Simulation summary

DFT-r2SCAN gives Re migration in bulk Ir (remark: this method missed its lab check; not relaxed in its magnetic state) a relative energy of the substitutional Re–vacancy pair on Ir sites, referenced to the most stable Re state there of 1.61 eV.